Simulation summary

Mn3SrO4 (Cmmm) by PBEsol+U => N(E) within ~0.2 eV of EF 0.260 states/eV per atom, spin polarization near the Fermi level 11.40 %, highest spin moment of any atom 4.324 μ_B
Al5IrTa2 (C2/m), +3.6% strain applied along the [010] axis by r2SCAN+SOC => N(E) within ~0.2 eV of EF 0.498 states/eV per atom
FeLiSe2 (I41/amd) by PBEsol => N(E) within ~0.2 eV of EF 0.969 states/eV per atom, spin polarization near the Fermi level -68.65 %, highest spin moment of any atom 2.406 μ_B
Zn6CuMn (P4/mmm) by LDA => N(E) within ~0.2 eV of EF 0.380 states/eV per atom, spin polarization near the Fermi level -25.43 %, highest spin moment of any atom 2.717 μ_B
K2NiF4-type MoSr2O4, -1% strain applied along the [001] axis by rMGGAC => N(E) within ~0.2 eV of EF 0.359 states/eV per atom
AlW6Nb (P4/mmm) by OFR2 => N(E) within ~0.2 eV of EF 0.750 states/eV per atom
AlPdMg2 (P4/mmm), uniaxial ε_[100] = -3.6%, ε⊥ = 0 by mBEEF => N(E) within ~0.2 eV of EF 0.309 states/eV per atom, ⟨vF⟩ 9.630 10⁵ m/s, strain energy 6.683 meV per atom, stress along the uniaxial loading direction (positive for tension) -3.850 GPa
Mn2FeCo (Imm2) by LDA => N(E) within ~0.2 eV of EF 1.399 states/eV per atom, ⟨vF⟩ 2.159 10⁵ m/s, spin polarization near the Fermi level 19.82 %, highest spin moment of any atom 1.955 μ_B, spin-orbit-induced magnetic anisotropy energy (positive for an easy axis) 0.042 meV per atom, magnetocrystalline anisotropy energy density (positive for an easy axis) 0.649 MJ/m³
Mg2Y6N (Fm-3m), -1.6% biaxial strain in the (001) plane by r2SCAN+SOC => N(E) within ~0.2 eV of EF 0.825 states/eV per atom, strain energy 4.726 meV per atom, mean biaxial stress (tension positive) -1.718 GPa
In2Ag2MgSr (P-3m1), +0.5% equibiaxial strain in (0001) by r2SCAN+SOC => N(E) within ~0.2 eV of EF 0.396 states/eV per atom, strain energy 0.499 meV per atom, mean biaxial stress (tension positive) 0.716 GPa
Mg3Ni2PdGa3 (P-6), +2% uniaxial strain along [11-20], other dimensions held by PBEsol => N(E) within ~0.2 eV of EF 0.453 states/eV per atom, stress along the uniaxial loading direction (positive for tension) 3.286 GPa
MoMn2Al5 (I4/mmm) by PBEsol => N(E) within ~0.2 eV of EF 0.600 states/eV per atom, spin polarization near the Fermi level -8.53 %, highest spin moment of any atom 2.078 μ_B
GaPd3Ca2 (R-3m) by r2SCAN+rVV10 => N(E) within ~0.2 eV of EF 0.393 states/eV per atom
In2Ta3 (R-3m), at 2 GPa by AM05 => N(E) within ~0.2 eV of EF 0.615 states/eV per atom
Cu5AgNi2 (Pmm2), uniaxial ε_[100] = -3%, ε⊥ = 0 by HSE06 => N(E) within ~0.2 eV of EF 0.307 states/eV per atom, strain energy 8.158 meV per atom, stress along the uniaxial loading direction (positive for tension) -7.175 GPa
Ag3Pt (Pm-3m) by MS-PBEl (remark: doubtful) => N(E) within ~0.2 eV of EF 0.299 states/eV per atom
Mg4AuCu2Ga (R-3m) by PBEsol => N(E) within ~0.2 eV of EF 0.277 states/eV per atom
Co3CeB2 (P6/mmm), +1% equibiaxial strain in (0001) by PBEsol+SOC => N(E) within ~0.2 eV of EF 0.662 states/eV per atom
TiCl3, sheet, +2% uniaxial strain along a shortest lattice vector by WC => N(E) within ~0.2 eV of EF 0.864 states/eV per atom, spin polarization near the Fermi level 99.75 %, highest spin moment of any atom 0.764 μ_B
MoNb3C4 (R-3m) by vdW-DF-cx => N(E) within ~0.2 eV of EF 0.408 states/eV per atom
Pt3Sc2Mg2 (R-3m), +1.5% equibiaxial strain in (0001) by r²SCAN => N(E) within ~0.2 eV of EF 0.540 states/eV per atom, strain energy 5.013 meV per atom, mean biaxial stress (tension positive) 2.885 GPa
sodium titanium disulfide (NaTiS2) (P-3m1), at 5 GPa by HSE06 => N(E) within ~0.2 eV of EF 0.440 states/eV per atom, ⟨vF⟩ 4.333 10⁵ m/s
Ga2Al2N3As (Cm), on the lattice of Ga2Al2N3P by PBEsol => N(E) within ~0.2 eV of EF 0.070 states/eV per atom
Bi3Cu4Rb (P4/mmm) by MN12-L (remark: doubtful) => N(E) within ~0.2 eV of EF 0.285 states/eV per atom
Mo6W (C2/m), +1.6% equibiaxial strain in (001) by SG4 => N(E) within ~0.2 eV of EF 0.629 states/eV per atom
Mo2CrMn (Fm-3m) by r2SCAN+SOC => N(E) within ~0.2 eV of EF 0.922 states/eV per atom
AgCrTi2 (P4/mmm) by r²SCAN => N(E) within ~0.2 eV of EF 0.865 states/eV per atom, ⟨vF⟩ 3.060 10⁵ m/s
NiPdSi (P4/nmm) by PBEsol => N(E) within ~0.2 eV of EF 0.432 states/eV per atom
ZnRhMg5 (P4/mmm) by LDA => N(E) within ~0.2 eV of EF 0.414 states/eV per atom
Mo2TaHfGe2 (P4mm) by LDA => N(E) within ~0.2 eV of EF 0.674 states/eV per atom
Hf3Co3GeSi2 (P-6) by r²SCAN => N(E) within ~0.2 eV of EF 0.619 states/eV per atom
simple cubic arsenic by vdW-DF3-opt2 => N(E) within ~0.2 eV of EF 0.425 states/eV per atom, ⟨vF⟩ 16.32 10⁵ m/s